First-principles data

With r²SCAN ΔSCF on r²SCAN+rVV10 geometries, we obtain for a surface Ir atom (bonded to 9 Ir, and to Br of the adsorbate; 1.2 Å below the adsorbate-free surface's top heavy atom; one of 2 alike) beside reacted HBr (split into Br (on Ir) and H (on O)) on (2×2)-O_fcc/Ir(111) at θ_O = 0.25 (adsorption density 0.98 nm⁻²) (remark: other products may be lower) a core-level Ir 4f7/2 binding energy (from the Fermi level, calibrated to one measured line) of 60.32 eV, a core-level Ir 4f7/2 binding-energy shift (relative to the substrate's own line) of -0.49 eV, an initial-state part of the Ir 4f7/2 shift (relative to the substrate's own line) of -0.50 eV and a final-state (screening) part of the Ir 4f7/2 shift (relative to the substrate's own line) of 0.01 eV.